First-principles data

Task: estimate the r2SCAN with independent particles and HSE06's gap result for PbFCl-type calcium fluorobromide (gap: HSE06, wavelength: 589, thickness: 500).
Answer: spread of the onset of absorption between polarisations 0.19 eV, absorption coefficient at 589 nm 0.00 per μm, limiting solar efficiency of a film 500 nm thick 0.0 %, electronic permittivity by independent particles 3.10 and Abbe number 44.0

Q: What does r2SCAN+rVV10 give for F3Sn in P6/mmm, hexagonal?
A: The density is 3.44 g/cm³, the energy above competing phases is 212 meV/atom, the cohesive energy is 3.96 eV/atom and the states at Fermi level is 0.24 per eV per atom.

Q: What does r²SCAN give for Fe3Ru3Al4Si6 in P-4n2?
A: The shear modulus is 124 GPa and the Young's modulus is 307 GPa.

Task: estimate the r²SCAN result for Fe8MnSb8Ta6Ti in F-43m, cubic.
Answer: bulk modulus 162 GPa

Task: estimate the AMSET without the carriers' screening of phonons (r2SCAN's bands fitted to HSE06's, with spin-orbit coupling) result for BaBiHgNa in F-43m, cubic (temperature: 300, bands: hse06, carriers: holes, doping: 19).
Answer: mobility of holes at 300 K by AMSET 153 cm²/(V s), mobility of holes at 300 K by AMSET along the second-best axis 153 cm²/(V s), rate at which polar phonons scatter holes in the pure crystal at 300 K 38.8 per ps, mobility with 10¹⁹ holes per cm³ at 300 K by AMSET 135 cm²/(V s), conductivity with 10¹⁹ holes per cm³ at 300 K by AMSET 217 S/cm and Seebeck coefficient with 10¹⁹ holes per cm³ at 300 K by AMSET 362 μV/K

Task: estimate the r2SCANh result for MnNiO6Tl2 in P21/c, monoclinic.
Answer: volume 11 Å³ per atom

Q: What does r2SCAN, with independent particles give for GaPaPt in F-43m, cubic?
A: The film's extinction coefficient k at 365 nm is 1.37 and the film's refractive index n at 365 nm is 3.82.

Task: estimate the HSE result for CdSb2Te4 in R-3m.
Answer: calculated band gap 0.5 eV

Q: What does r2SCAN+rVV10 give for BiInS2 in Pnma, orthorhombic (spin polarization neglected)?
A: The energy of formation is -0.5 eV per atom.

Task: estimate the r2SCAN+rVV10 result for B6NaSi in Cmce, orthorhombic.
Answer: bulk modulus 160 GPa

Q: What does r²SCAN give for GaGeO2Sc2 in P-4m2, tetragonal (spin-orbit: if heavy)?
A: The phonon-limited resistivity at 300 K along the best direction in r2SCAN, with any correction for spin-orbit coupling is 16.57 μΩ cm, the ratio of the highest to the lowest resistivity by direction in r2SCAN, with any correction for spin-orbit coupling is 29.14, the phonon-limited resistivity at 77 K by Ziman's formula in r2SCAN, with any correction for spin-orbit coupling is 4.21 μΩ cm, the rise of the phonon-limited resistivity with temperature at 300 K in r2SCAN, with any correction for spin-orbit coupling is 0.362 % per K, the Drude lifetime of the electrons at 300 K in r2SCAN, with any correction for spin-orbit coupling is 5.4 fs and the plasma energy in r2SCAN, with any correction for spin-orbit coupling is 6.08 eV.

Task: estimate the r²SCAN result for CaSc4Tb3Te8 in R-3m, rhombohedral.
Answer: width of the hyperbolic range of photon energy 0.00 eV, chroma C* 33, lightness L* 43, redness a* 31, yellowness b* -13 and least plasma energy over polarisations 4.09 eV

Q: What does r2SCAN+rVV10 give for Au3NbTe4 in P2/m, monoclinic?
A: The density is 9.46 g/cm³, the energy above competing phases is 186 meV/atom, the cohesive energy is 3.59 eV/atom and the states at Fermi level is 0.46 per eV per atom.

Q: What does r²SCAN give for CsNOSn in Pbca, orthorhombic?
A: The energy of formation is -0.8 eV per atom.

Task: estimate the r²SCAN result for scandium oxysulfide in P-3m1, trigonal.
Answer: density 3.78 g/cm³, energy above competing phases 7 meV/atom and cohesive energy 6.67 eV/atom

Q: What does HSE give for BeLiSb in R3m, rhombohedral?
A: The assured density-of-states mass of the electrons in HSE06 is 2.14 mₑ, the least vertical distance from the electrons' band to the next, near its edge, in HSE06, up to 5 eV is 0.26 eV and the limited density-of-states mass of the electrons in HSE06 is 2.14 mₑ.

Task: estimate the r²SCAN result for half-Heusler CuMgSn.
Answer: bulk modulus 73 GPa

Task: estimate the r²SCAN result for Ga2GeP4Zn in I-4, tetragonal (temperature: 300).
Answer: lattice thermal conductivity along c at 300 K by the Boltzmann equation in r2SCAN 56.18 W/(m K)

Task: estimate the r2SCAN+U result for Ni2O8Te3 in P1, triclinic.
Answer: net moment 0.0 μB per atom

Q: What does Boltzmann equation in r2SCAN+rVV10 give for Cs2TlAs7 in P212121 (temperature: 300) (remark: relaxed again to an a axis 11% longer than its try's)?
A: The mean lattice thermal conductivity at 300 K by the Boltzmann equation in r2SCAN is 0.20 W/(m K), the lattice thermal conductivity in its worst direction at 300 K by the Boltzmann equation in r2SCAN is 0.17 W/(m K), the ratio of the best direction's lattice thermal conductivity to the worst's at 300 K by the Boltzmann equation in r2SCAN is 1.29, the mean width of the phonons, as a share of their frequency, in r2SCAN with dispersion forces at 300 K is 5.4 % and the share of the lattice thermal conductivity that is tunnelling between modes in r2SCAN with dispersion forces at 300 K is 50 %.

Q: What does r2SCAN+rVV10 give for the Al3KP4Sn(11-26) surface in R3m, rhombohedral (remark: may be polar)?
A: The surface energy is 1.1 J/m².

Task: estimate the r²SCAN result for the (010) surface of La2TaNbO2N4 in P1.
Answer: surface energy 1.6 J/m²

Q: What does r2SCAN+rVV10 give for BaMn2Te6 in I4/mmm?
A: The contrast of the reflectance between polarisations at 633 nm is 66 points.

Q: What does r2SCAN+rVV10 give for B3 aluminum antimonide (temperature: 300)?
A: The lattice thermal conductivity along c at 300 K by the Boltzmann equation in r2SCAN is 56.38 W/(m K).
In the lab, it shows a thermal conductivity of 0.56 W/(cm K).